Calculated properties

According to HSE06 on r²SCAN geometries, a Zn atom (neighbours O at 1.95 and 2.02 Å; H at 1.75 Å; nearest metal In at 2.54 Å; 1.55 Å from the defect) at an O vacancy holding one H (charge -1; as H on metal; the missing O was bonded to 2 In, 1 Ga and 1 Zn; nearest metals Zn at 1.6 Å, In at 2.0 Å, In at 2.7 Å, Ga at 3.3 Å and Zn at 3.4 Å) in low-density a-InGaZnO4 (ρ = 5.53 g/cm³) (remark: such values missed their lab check; a learned potential made the glass; metals trap two of the electrons, and in HSE06 such forms are almost never as stable as charge +1; includes a lasting rearrangement of the glass) has a C_Q(⁶⁷Zn) of 37.8 MHz and a quadrupole asymmetry parameter η of 0.28.

According to DFT-LDA, wurtzite GaN with Zn on 16.7% of the cation sites and Hf on 16.7% of the cation sites ((0001) film at +2% biaxial strain, one quasi-random Ga32Zn8Hf8N48 cell, single domain) (remark: the same calculation in r2SCAN+rVV10 missed its lab check) has a d33,f (clamped film, out-of-plane) of 10.35 pm/V.

At the harmonic transition-state theory on rev-vdW-DF2 level, the reaction RhCl(PF3)2* + Si* → Rh(PF3)2* + SiCl* on Si-terminated MnP-type RhSi(011) (axes b < a < c) (remark: this method missed its lab check on barriers; a lower minimum lies just before the saddle) shows a log10 of the site-normalized forward rate constant in s⁻¹ at unit coverages, 200 °C of 9.0, a log10 of the site-normalized forward rate constant in s⁻¹ at unit coverages, 300 °C of 9.6 and a log10 of the site-normalized forward rate constant in s⁻¹ at unit coverages, 400 °C of 10.1.

At the ωB97M-V/SMD//B3LYP-D4 with 12 explicit outer waters level, [MoO2(O2)(H2O)2](aq) (roughly trigonal prismatic, singlet, ligand bound by 2 O; ligand, in any protonation state: peroxide) shows a summed IAO partial charge of the outer waters of 0.25 e.

According to r²SCAN+rVV10, a 2-atom Co cluster on Mo(110) (lowest form found, unreacted with the surface) (remark: this method missed its lab check; its magnetic state differs between methods; the reference is hcp Co, though this method puts fcc lower) has an energy per atom relative to the bulk metal of 0.53 eV.

According to transition-state theory on RPBE with r²SCAN+rVV10's prefactor, a Ta adatom on Cu(110) (remark: the same calculation in r2SCAN+rVV10 missed its lab check on barriers; the adatom is metastable, as it's lower once it enters or rearranges the surface; the prefactor is assumed, and may be tenfold off; only a scale, as the barrier is under 3 kT) has a per-path rate constant for adatom exchange with a surface atom at 25 °C of 5.6e+11 s⁻¹, a per-path rate constant for adatom exchange with a surface atom at 100 °C of 8.1e+11 s⁻¹, a per-path rate constant for adatom exchange with a surface atom at 250 °C of 1.2e+12 s⁻¹ and a per-path rate constant for adatom exchange with a surface atom at 400 °C of 1.5e+12 s⁻¹.

At the PBEsol on HSE06 geometries level, a vacant Si site next to a F-on-C substitution in 4H-SiC (#186) (4H polytype, charge +2, spin 3/2, on the hexagonal site of Si and the quasi-cubic site of C, about Cs symmetry, nucleus: F with 2 Si at 1.89 to 1.90 Å, part of the defect, 3.29 Å from the atom with the most spin) (remark: a state with opposed spins is lower; not HSE06's ground state) shows a spin density integrated over the atom's Voronoi cell of 0.024 electrons.

According to HSE06 hybrid DFT, a vacant N site next to a P-on-N substitution in wurtzite GaN (charge 0, spin 1/2, about Cs symmetry, nucleus: Ga with 3 N at 1.94 to 1.99 Å, with the most spin, mean of 2 alike) has a ⁶⁹Ga quadrupole coupling constant of 27.3 MHz, a η of 0.34, a spin density integrated over the atom's Voronoi cell of 0.168 electrons, a net s-electron spin within the atom's projector augmented-wave sphere of 0.038 electrons, a net p-electron spin within the atom's projector augmented-wave sphere of 0.053 electrons and a Nd↑ − Nd↓ in the atom's PAW sphere of 0.007 electrons.

According to PBEsol ΔSCF on HSE06 geometries, a Si atom (bonded to 5 O at 1.65 to 1.84 Å; 1.8 Å from the defect's centre; 2.3 Å into the amorphous SiO2 from the interface) at an O dangling bond (backed by one Si) (charge -1; 2.6 Å into the amorphous SiO2 from the interface) in a stack of structural model 2 of SiO2 on (001)-oriented Si (remark: atoms' shifts narrowly missed their lab check; one small model of the interface; the frozen core made Si's shifts 12% too large in test molecules; includes this model's interface dipole) has a Si 2p XPS chemical shift from the mean binding energy inside the defect-free silicon of 2.42 eV, a silicon 2p chemical shift excluding final-state screening, referred to the average photoemission line inside the Si without the defect of 0.50 eV and a Si 2p BE shift due to core-hole screening, relative to the mean line inside the Si in the absence of the defect of 1.92 eV.

According to binary-encounter-Bethe (BEB) theory on Hartree-Fock orbitals with an ωB97M-V threshold, gaseous MoI2 (name: molybdenum diiodide) (remark: not checked against measurements; Hartree-Fock's electronic state may differ from DFT's) has a maximum total electron-impact ionization cross section of 15.4 Å² and an electron energy E_max at peak ionization cross section of 56 eV.

At the r²SCAN + one-dimensional multiphonon theory with HSE06 coupling level, an Ir interstitial in sapphire (Al2O3) (total magnetic moment 0 μB for q = +1 and 1 μB for q = 0) (remark: one charge is never the lowest (negative U); from an extrapolated curve; depends on where the coupling is taken; such values missed their lab check badly, and real capture can be far faster) shows a direct NMP electron capture cross section, 300 K, charge state +1 of 9.3e-14 cm².

At the r²SCAN (VASP) level, Sc on In's site at the coherent twin boundary on (111) in InP (F-43m) (a rotation twin, charge 0) shows a relaxation volume at a bulk-like site far from the fault plane of 0.0 Å³.

At the r2SCAN meta-GGA level, Si (Fd-3m) doped with 1.85 at.% substitutional Bi (9.2×10²⁰ cm⁻³) (non-SOC calculation, ordered array of neutral impurities, host at its undoped r2SCAN lattice constants) (remark: the same calculation in HSE06 missed its lab check) shows a calculated dopant-induced band-gap change ΔEg between host-derived band edges of -0.060 eV.

At the RPBE on rescaled PBEsol geometries level, the open step along [1-100] on the (0001) surface of Ru (P63/mmc) (unreconstructed, one layer high, from the vicinal (1 1 -2 14) surface with terraces 9.4 Å wide, mean of two alternating steps) (remark: the same calculation in r2SCAN+rVV10 missed its lab check) shows a formation energy per step-edge period of 1007 meV and a step energy per unit length of 213.2 meV/Å.

According to transition-state theory on rev-vdW-DF2//r²SCAN+rVV10, the reaction Mo(C6H6)2 → C12H11Mo* + H* (by C-H scission, on the surface's metal atoms) at a full inhibitor layer of aniline (bound by aniline → C6H6N* + ½ H2; 4.5 per nm²) on bare TiN(100) (1.78 nm² cell, gas at 10 Pa) (remark: not checked against measurements; a spectator ligand has slipped on or left its metal; with estimated vibrations) has an Arrhenius parameter Ea for the rate constant from the adsorbed state at 250 °C of 4.25 eV and a log10 of the rate constant from the adsorbed state in s⁻¹ at 250 °C of -28.2.

According to ωB97M-V/C-PCM//B3LYP-D4, hydrolytic cleavage of the germanium–sulfur bond of the GeS2 model compound GeH2(OH)-SGeH3 by H2O in an aqueous medium (microsolvated by 3 additional waters, in pure water, associative channel) (remark: this method missed its lab check; no saddle was found, so a constrained structure stands in for it) has a free energy of the second transition state (Ge–S bond breaking) relative to the isolated reactants at 25 °C of 98.8 kJ mol⁻¹.

At the r2SCAN meta-GGA level, polar orthorhombic (Pca2_1) Hf0.5Zr0.5O2, Ga on 6.25% of cation sites, Sc on 6.25% of cation sites, compensating O vacancies on 3.12% of O sites (stress-free, single Hf14Zr14Ga2Sc2O62 special quasirandom structure, collective polarization reversal through the Pbcm intermediate with oxygen crossing the cation planes) (remark: the same calculation in r2SCAN+rVV10 missed its lab check; a more distorted form of the stress-free polar phase is lower; includes an atom's hop to another site; real films switch at far lower fields) shows an Ec (intrinsic, max. path slope, forward) of 15.4 MV/cm and an intrinsic coercive field from the maximum slope of the switching path, backward of 18.0 MV/cm.

According to ωB97M-V//ωB97X-D3(BJ), the gas-phase conversion of WCl6 to WCl5I via protonolysis by HI with release of HCl (remark: this method missed its lab check on transition metals' reaction enthalpies) has a reaction enthalpy ΔHr (298 K) of 15.8 kJ mol⁻¹, a Gibbs free energy of the products relative to the reactants at 100 °C and 1 bar of 10.9 kJ mol⁻¹, a Gibbs free energy of the products relative to the reactants at 200 °C and 1 bar of 9.9 kJ mol⁻¹, a Gibbs free energy of the products relative to the reactants at 300 °C and 1 bar of 8.9 kJ mol⁻¹ and a Gibbs free energy of the products relative to the reactants at 400 °C and 1 bar of 8.0 kJ mol⁻¹.

According to r2SCAN meta-GGA, an O vacancy near the interface between amorphous Al2O3 and bixbyite In2O3(001), Al2O3 on top (4.8 Å into the bixbyite In2O3 from interface 2, total charge 0, reaction: the O vacancy + H2 → 2 H on its cations) (remark: one path at one site in one model; not checked against measurements) has an initial-state energy on the reaction path, measured from the bare neutral site and isolated H2 of 1.29 eV, a relative energy of the transition state (zero: separated neutral site and H2 gas molecule) of 1.92 eV and an EFS relative to neutral site + H2(g) of 0.51 eV.

According to ωB97X-D3(BJ), the gas-phase MoBr4···Al(CH3)2Cl adduct formed prior to ligand exchange to MoBr3Cl and Al(CH3)2Br (triplet state) has a ΔS(298 K, 1 bar) relative to separated reactants of -183.4 J/(mol K), a bond length d_Mo–C of the additional bond between the two reacting species of 2.46 Å, a Mayer bond order of the additional Mo–C bond between the two reactants of 0.47, a q_Hirshfeld (first reactant fragment) of 0.13 e and an α minus β electron population on the first reactant's atoms of 1.92.

At the r²SCAN+rVV10 level, ferroelectric orthorhombic (Pca2_1) Hf0.5Zr0.5O2(001) sandwiched between IrAl(110) electrodes under short-circuit conditions (8 cation planes thick, ordered alloy, CsCl-type IrAl strained to fit the film, abrupt single-domain model, polarization counted from cubic fluorite, polarized from bottom to top, with one O vacancy in the outermost layer at the top interface, one per 79 Å², neutral cell, planes counted from the interface that the polarization points away from) (remark: not checked against measurements) shows a defect-induced band shift in cation layer 7 with respect to the Fermi level of -0.19 eV and a defect-induced band shift in cation layer 8 with respect to the Fermi level of -0.12 eV.

At the r²SCAN molecular dynamics level, the recoil ejection of NH2 from the surface of β-Si3N4(0001) with 6.0 NH2 and 6.0 NH per nm² (kick along the outward normal to the group NH2 as a whole, which has 1 N-Si bond to the surface and whose N lies 0.86 Å below the highest atom, 1.50 nm² cell at 0 K, one trajectory after a recoil of 5.573 eV) shows a maximum substrate atom displacement at the moment of NH2 escape of 0.29 Å.

At the r²SCAN on r²SCAN+rVV10 geometries level, the reaction Si-O + H2O → Si-OH + H-O of one molecule with one Si-O bond in Si40O40N18C10H14 model of amorphous SiOCN with 11 at.% hydrogen (for one representative 1.62 Å Si–O bond, attacked Si coordinated by 3 O and 1 N, leaving O by 2 Si, Si–O–Si angle 120°) (remark: barely checked against measurements; the glass is a bond-switching model; probably about 0.2 eV too low, to judge by coupled cluster on molecules; the attacked bond doesn't fully break) shows an energy of the transition state with respect to the separated reactants (free molecule and glass) of 1.82 eV and a barrier to reaction from the molecule's energetically most favourable state beside the bond of 2.28 eV.

According to B2GP-PLYP-D3(BJ)//ωB97X-D3(BJ), dissociative ionization of gaseous AlH(NH2) into Al(NH2) + H⁺ + 2 e⁻ by electron impact (remark: not checked against measurements) has a thermochemical threshold Eth(0 K) of 15.31 eV.

At the B3LYP-D4/C-PCM with no outer waters level, the aqueous species Co(NH3)3(OH)⁺ (tetrahedral, quartet) shows a largest harmonic vibrational wave number ν̃ of 3804 1/cm.

According to r2SCAN meta-GGA, MnP-type PdSi(010) under a thin melt-quenched SiO2 layer (layer of 39 atoms per nm², mean of 2 samples, 137 Å² surface cell) (remark: not checked against measurements; a learned potential made the layer) has a fraction of reflected electrons with conserved in-plane wavevector of 0.39 and an interband reflection fraction for electrons of 0.61.

According to optB88-vdW//r²SCAN+rVV10, the reaction O-[C3H9Si]* + MoCl5 → O-MoCl4* + [C3H9Si]Cl at a full inhibitor layer of (dimethylamino)trimethylsilane (bound by SiMe3(NMe2) + H* → SiC3H9* + C2H7N; 3.9 per nm²) on amorphous Ta2O5 film surface with an areal OH density of 4.7/nm² (surface cell area 1.27 nm²) (remark: not checked against measurements; one patch of a glass that a learned potential made; other bonds change too; the slab has a lower form) has a ΔE_rxn (separated reactants → adsorbed products) of 1.39 eV and an energy of the separated products relative to the separated reactants of -0.80 eV.

At the B2GP-PLYP-D3(BJ)//ωB97X-D3(BJ) level, the reaction CoCl(CO)3(g) + e⁻ → CoCl(CO)2⁻(g) + CO⁺(g) + e⁻ (remark: not checked against measurements; a ground state's spin is unsure) shows a thermochemical threshold Eth(0 K) of 13.65 eV.

According to r2SCAN meta-GGA, polar orthorhombic (Pca21) ZrO2 with La on 6.25% of the cation sites and compensating vacancies on 1.56% of the O sites, with the dopants filling adjacent cation planes in turn, normal to the polar phase's b axis (σ = 0, Zr30La2O63 supercell) has a tr(ε^S)/3 (static, relative) of 27.8, a κ along the long axis a (static, fixed strain) of 23.3, an ε22(0), electronic plus ionic, at fixed strain of 29.3 and an ε33^S (static, polar axis c) of 30.8.

According to r²SCAN + transition-state theory with r²SCAN vibrations, Zr3Al (#221) (stoichiometric composition) (remark: this method missed its lab check on diffusion in compounds; leaves out a mechanism that could be faster; a lower path may exist) has an Ea of the net-transport (non-tracer) diffusivity of Zr at 300 °C of 3.21 eV, a log10 D_Zr (cm²/s) at 100 °C, net transport, not tracer of -43.9, a log10 D_Zr (cm²/s) at 300 °C, net transport, not tracer of -28.8, a log10 D_Zr (cm²/s) at 400 °C, net transport, not tracer of -24.6, an Arrhenius prefactor of the net-transport (non-tracer) diffusivity of Zr of 0.3 cm²/s and an activation volume describing the pressure dependence of the net-transport, non-tracer diffusivity of Zr of 0.66 atomic volumes.

At the PBEsol on rescaled r²SCAN geometries level, H at a vacancy trap on the Al sublattice of CuAl2 (#140) (hydrogen uptake from gaseous H2 at a site bordered by 2 Al, counting the cost of creating the vacancy by moving one Al to its elemental phase) (remark: not checked against measurements) shows a solution energy without ZPE correction of 1.61 eV and an impurity solution energy after r2SCAN zero-point correction of 1.67 eV.

At the ωB97M-V//r²SCAN+rVV10 level, the reaction O-Hf(NEt2)3* + NH3 → O-Hf(NH2)(NEt2)2* + HNEt2 (co-reactant's ligand exchange; following O-H* + Hf(NEt2)4 → O-Hf(NEt2)3* + HNEt2; the grafted Hf is bonded to one O and one OH of the surface) on α-cristobalite SiO2(101) with 4.9 single silanols per nm² (1.63 nm² cell) (remark: not checked against measurements) shows a binding energy before reaction (negative if bound) of -0.66 eV, an overall reaction energy, from separated reactants to separated products of 0.37 eV, a reaction energy ΔE, separated reactants → separated products, at the most favorable site found of 0.03 eV, a reaction energy ΔE, separated reactants → adsorbed products (before desorption) of -0.11 eV and a desorption energy of the volatile product of 0.48 eV.